Calculated properties

Within r2SCAN+rVV10, intermetallic LaY<sub>2</sub>Bi<sub>3</sub> (P-3m1) is found to have a plasma frequency of 1.81 eV, a rms Fermi velocity of 6.10 ×10⁵ m/s, a resistivity times mean free path of 93.0 ×10⁻¹⁶ Ω m², a lowest plasma frequency of 1.80 eV, a highest plasma frequency of 1.82 eV and a resistivity times mean free path along best axis of 92.7 ×10⁻¹⁶ Ω m².